* amorphous In-Ga-Zn oxide (In:Ga:Zn = 5:1:3), In atom (bonded to 6 O; 3.92 Å from the defect) at interstitial H (charge +1; as a hydroxyl; nearest metals In at 2.5 Å, Ga at 2.5 Å, Zn at 2.9 Å, In at 2.9 Å and In at 3.1 Å): r2SCAN meta-GGA (remark: not checked against measurements; a learned potential made the glass; includes a lasting rearrangement of the glass; without the cell's charged background, about 0.2 eV higher per unit of positive charge; with the core hole its sign may differ) initial-state In 1s binding-energy shift (relative to its element's mean in the defect-free film) -0.38 eV, initial-state In 1s binding-energy shift (relative to the same atom without the defect) 0.07 eV
* amorphous multicomponent oxide with In, Ga and Zn cations in a mole ratio of 3:1:1, In atom (bonded to 5 O; 3.36 Å from the defect) at an O vacancy (charge +2; the missing O was bonded to 2 In and 1 Ga; nearest metals Ga at 1.8 Å, In at 2.0 Å, In at 2.5 Å, In at 3.4 Å and Zn at 3.5 Å): r2SCAN meta-GGA (remark: not checked against measurements; a learned potential made the glass; includes a lasting rearrangement of the glass; without the cell's charged background, about 0.2 eV higher per unit of positive charge; with the core hole its sign may differ) initial-state In 1s binding-energy shift (relative to its element's mean in the defect-free film) 0.64 eV, initial-state In 1s binding-energy shift (relative to the same atom without the defect) 0.33 eV
* amorphous indium zinc oxide with an atomic In:Zn ratio of 1:3, In atom (bonded to 6 O; to 5 O without the defect; 3.40 Å from the defect) at an O vacancy (charge +2; the missing O was bonded to 4 Zn; nearest metals Zn at 1.5 Å, Zn at 1.9 Å, Zn at 2.8 Å, Zn at 2.9 Å and Zn at 3.0 Å): r2SCAN meta-GGA (remark: not checked against measurements; a learned potential made the glass; includes a lasting rearrangement of the glass; without the cell's charged background, about 0.2 eV higher per unit of positive charge; with the core hole its sign may differ) initial-state In 1s binding-energy shift (relative to its element's mean in the defect-free film) -0.04 eV, initial-state In 1s binding-energy shift (relative to the same atom without the defect) -0.16 eV
* amorphous indium gallium oxide with an atomic In:Ga ratio of 2:1, In atom (bonded to 6 O; 2.78 Å from the defect) at interstitial H (charge +1; as a hydroxyl; nearest metals In at 2.6 Å, In at 2.8 Å, In at 2.8 Å, Ga at 3.3 Å and In at 3.6 Å): r2SCAN meta-GGA (remark: not checked against measurements; a learned potential made the glass; without the cell's charged background, about 0.2 eV higher per unit of positive charge; with the core hole its sign may differ) initial-state In 1s binding-energy shift (relative to its element's mean in the defect-free film) 0.61 eV, initial-state In 1s binding-energy shift (relative to the same atom without the defect) 0.02 eV